Formula & Space group & System & Method & Remark & Result \\
\hline
C & Fd-3m & C vacancy at the 90° Shockley partial, Burgers vector 1/6⟨112⟩, line along ⟨110⟩, glide plane (111), core structure: glide set, with the double-period reconstruction, one defect per 10.1 Å of line & HSE06 on r2SCAN geometries & the same calculation in r2SCAN missed its lab check in Si & binding energy to the dislocation (positive = attractive) at a Fermi level 0.01 eV above the VBM 2.51 eV; binding energy to the dislocation (positive = attractive) at a Fermi level 4.81 eV above the VBM 3.36 eV \\
carborundum (SiC) & P6$_{3}$mc & Ni_i at the 90° C-core Shockley partial in the basal plane, 4H polytype, Burgers vector 1/3⟨1-100⟩, line along ⟨11-20⟩, glide plane (0001), core structure: glide set, with the single-period reconstruction, one defect per 12.3 Å of line & dielectric-dependent r2SCAN hybrid on r2SCAN geometries & the same calculation in r2SCAN missed its lab check in Si; the clean core has a lower form, which was corrected for & defect–dislocation binding energy for q = 0, positive for attraction 2.22 eV \\
aluminium nitride (AlN) & P6$_{3}$mc & O substituting for N at an undissociated basal screw dislocation, Burgers vector 1/3⟨11-20⟩, line along ⟨11-20⟩, core structure: shuffle set, in the middle of a six-membered ring, one defect per 12.4 Å of line & HSE06 on r2SCAN geometries & the same calculation in r2SCAN missed its lab check in Si & binding energy to the dislocation (positive = attractive) at a Fermi level 0.27 eV above the VBM 0.59 eV; binding energy to the dislocation (positive = attractive) at a Fermi level 5.28 eV above the VBM 2.82 eV \\
GaP & F-43m & Ni on Ga's site at the P core of the perfect 60° dislocation, Burgers vector 1/2⟨110⟩, line along ⟨110⟩, glide plane (111), core structure: glide set, with a 5/7 ring and a single period, one defect per 15.4 Å of line & dielectric-dependent r2SCAN hybrid on r2SCAN geometries & the same calculation in r2SCAN missed its lab check in Si; includes the potential of a charged line, which depends on the cell & defect–dislocation binding energy at midgap E$_{F}$, q = +1 at the core and q = -1 in the bulk, positive for attraction 0.40 eV \\
zinc(II) oxide (ZnO) & P6$_{3}$mc & Zn-site Cu at an a+c mixed threading dislocation (TMD), 1/3⟨11-23⟩(1$\bar{1}$00) slip system, dislocation line along [0001], lowest-energy core configuration found, 1 defect per 10.4 Å of dislocation length & HSE06 on r2SCAN geometries & the same calculation in r2SCAN missed its lab check in Si; may not be converged with the cell's size & defect–dislocation binding energy for q = 0, positive for attraction 0.86 eV \\
elemental silicon (Si) & Fd$\bar{3}$m & Al on an interstitial site at the Shockley partial with a 90° angle between Burgers vector and dislocation line, Burgers vector 1/6⟨112⟩, line along ⟨110⟩, glide plane (111), core structure: glide set, with the single-period reconstruction, one defect per 15.4 Å of line & r2SCAN meta-GGA & this method missed its lab check; the clean core has a lower form, which was corrected for & binding energy to the dislocation (positive = attractive) at a Fermi level 0.08 eV above the VBM 0.92 eV; binding energy to the dislocation (positive = attractive) at a Fermi level 0.59 eV above the VBM 1.30 eV \\
indium(III) phosphide (InP) & F$\bar{4}$3m & In-site Cd in the core of the 30° In-core Shockley partial, Burgers vector 1/6⟨112⟩, line along ⟨110⟩, glide plane (111), core structure: glide set, with its core atoms paired along the line, one defect per 16.7 Å of line & HSE06 on r2SCAN geometries & the same calculation in r2SCAN missed its lab check in Si; includes the potential of a charged line, which depends on the cell & binding energy to the dislocation, positive if they attract, Fermi level 65% of the way up the gap, charge +1 at the core and -1 in the bulk 0.79 eV; defect–dislocation binding energy for q = -1, positive for attraction 0.03 eV \\
germanium (Ge) & Fd$\bar{3}$m & Pd interstitial at the perfect screw dislocation, Burgers vector 1/2⟨110⟩, line along ⟨110⟩, core structure: glide set, reconstructed with a double period, one defect per 16.1 Å of line & r2SCAN meta-GGA & this method missed its lab check in Si & binding energy to the dislocation (positive = attractive) at a Fermi level 0.05 eV above the VBM 1.19 eV; binding energy to the dislocation (positive = attractive) at a Fermi level 0.15 eV above the VBM 1.19 eV \\
gallium(III) arsenide (GaAs) & F$\bar{4}$3m & As-site C at the Ga core of the vacancy-type Frank partial dislocation, partial with b = 1/3⟨111⟩ bounding a (111) stacking fault, ξ ∥ ⟨110⟩, lowest-energy core of those found, 1 defect per 16.0 Å of line length & HSE06 on r2SCAN geometries & the same calculation in r2SCAN missed its lab check in Si; includes the potential of a charged line, which depends on the cell & binding energy to the dislocation (positive = attractive) at a Fermi level 0.1 eV above the VBM 1.12 eV; binding energy to the dislocation (positive = attractive) at a Fermi level 1.22 eV above the VBM 0.39 eV \\
gallium(III) antimonide (GaSb) & F$\bar{4}$3m & P_Sb substitutional defect at a 90° Shockley partial with Ga core, Burgers vector 1/6⟨112⟩, line along ⟨110⟩, glide plane (111), core structure: glide set, with the double-period reconstruction, one defect per 17.3 Å of line & r2SCAN meta-GGA & this method missed its lab check in Si & defect–dislocation binding energy for q = 0, positive for attraction 0.26 eV \\
wolfram (W) & Im$\bar{3}$m & Si replacing W at a ⟨100⟩ dislocation of edge character, b = ⟨100⟩, line direction ⟨011⟩, slip plane (011), defect spacing of 8.9 Å along the line & r2SCAN on PBEsol geometries & this method missed its lab check & segregation energy to the dislocation, sign chosen so that positive means attraction 2.51 eV \\
CdTe & F-43m & S on Te's site at the Cd core of the 30° Shockley partial, Burgers vector 1/6⟨112⟩, line along ⟨110⟩, glide plane (111), core structure: glide set, unreconstructed, one defect per 18.5 Å of line & r2SCAN meta-GGA & this method missed its lab check in Si & binding energy to the dislocation (positive = attractive) at a Fermi level 0.36 eV above the VBM 0.13 eV; binding energy to the dislocation (positive = attractive) at a Fermi level 1.12 eV above the VBM 0.13 eV \\